DFT results

| Crystal | Symmetry | Case | Functional | Remark | Arrhenius activation energy at 300 °C of the net-transport (not tracer) diffusivity of Pt [eV] | Log10 of the net-transport (not tracer) diffusivity of Pt in cm²/s at 100 °C | Log10 of the net-transport (not tracer) diffusivity of Pt in cm²/s at 300 °C | Log10 of the net-transport (not tracer) diffusivity of Pt in cm²/s at 400 °C |
|---|---|---|---|---|---|---|---|---|
| PtAl intermetallic | P2_13 | 0.2 at% Al above stoichiometry | RPBE + transition-state theory with r²SCAN vibrations | the same calculation in r2SCAN missed its lab check on diffusion in compounds; a lower path may exist | 2.42 | -34.9 | -23.5 | -20.4 |
| PtAl2 intermetallic | Fm-3m | 0.2 at% Al above stoichiometry | PBEsol + transition-state theory with r²SCAN vibrations | the same calculation in r2SCAN missed its lab check on diffusion in compounds; a lower path may exist | 3.59 | -46.9 | -30.0 | -25.3 |